DFT results

[ωB97M-V//PBE0-D3(BJ)] the gas-phase reaction SiH3Et → SiH2Et + H: bond dissociation energy at 298 K (as an enthalpy) = 390.5 kJ mol⁻¹, ΔGr at 298 K and 1 bar = 355 kJ mol⁻¹, ΔGr at 500 K and 1 bar = 330 kJ mol⁻¹, ΔGr at 700 K and 1 bar = 305 kJ mol⁻¹
[r2SCAN ΔSCF] a-InGaZnO4 cooled at a rate of 3 × 10¹² K/s, In atom (with a share of the trapped electrons; neighbours O at 2.13, 2.15, 2.18 and 2.53 Å; nearest metal In at 2.82 Å; 3.31 Å from the defect) at interstitial H (charge -1; as a hydroxyl; nearest metals In at 2.3 Å, Ga at 2.5 Å, In at 2.5 Å, Ga at 2.8 Å and Zn at 3.0 Å) (remark: not checked against measurements; a learned potential made the glass; metals trap two of the electrons, and in HSE06 such forms are almost never as stable as charge +1; without the cell's charged background, about 0.2 eV higher per unit of positive charge): In 3d binding energy relative to the average for indium in the defect-free film = -0.55 eV
[r2SCAN+rVV10] β-ZrF4(100) with one added ZrF4 unit, reaction Zr* + 4 F* + H(Me2amd)(g) → ZrF3(Me2amd)(g) + HF(g) (Me2amd = N,N'-dimethylacetamidinate) at the added Zr atom (originally bonded to 6 F), 1.54 nm² cell (remark: this method missed its lab check on which materials etch): total reaction energy per atom removed = 2.33 eV
[r2SCAN with HSE06 band edges] ZnO (zinc oxide), point defect Er(Zn) (remark: a further charge may be stable; this method missed its lab check): maximum stable charge state = 1 e, lowest stable defect charge state = 0.00 e